Calculated properties

Formula & Space group & Theory & Electrical resistivity at 300 K [μΩ-cm] \\
\hline
RuPt$_{3}$ & Pmmm & PBEsol & 13 \\